Compound, System, Functional, Remark, Result
O vacancy with added NH near the interface of amorphous Al2O3 on single-layer MoS2, "1.5 Å deep in a-Al2O3, measured from interface 1", HISS, one site in one model; includes a wider rearrangement of the stack; a lower structure may be missing; not checked against measurements, binding energy (positive if bound) relative to a free NH radical (Fermi level at the VBM of monolayer MoS2) 1.21 eV; binding energy (positive if bound) relative to a free NH radical (Fermi level at mid-gap of monolayer MoS2) 2.99 eV; binding energy (positive if bound) relative to a free NH radical (Fermi level at the CBM of monolayer MoS2) 5.13 eV
an O vacancy with added NH near the interface of amorphous La2O3 on amorphous SiO2, 0.5 Å into the amorphous La2O3 from interface 1, HISS, one site in one model; the passivant doesn't stay bonded at the defect; includes a wider rearrangement of the stack; its depth differs with its charge; not checked against measurements, binding energy (positive if bound) relative to a free NH radical (Fermi level at the CBM of amorphous La2O3) 7.42 eV
an O vacancy with added NH near the interface of monoclinic HfO2(001) on amorphous SiO2, 6.2 Å into the amorphous SiO2 from interface 1, HSE06, one site in one model; includes a wider rearrangement of the stack; not checked against measurements, binding energy (positive if bound) relative to a free NH radical (Fermi level at the VBM of monoclinic HfO2) -1.01 eV; binding energy (positive if bound) relative to a free NH radical (Fermi level at mid-gap of monoclinic HfO2) 3.95 eV
"vacant O site with NH introduced, near the interface of amorphous SiO2 on amorphous InGaZnO4", "0.3 Å deep in a-SiO2, measured from interface 1", HSE06, one site in one model; a nearby site is lower; a lower state of another sort isn't counted; the passivant doesn't stay bonded at the defect; includes a wider rearrangement of the stack; an unsure charge correction; not checked against measurements, binding energy (positive if bound) relative to a free NH radical (Fermi level at the VBM of amorphous InGaZnO4) 8.40 eV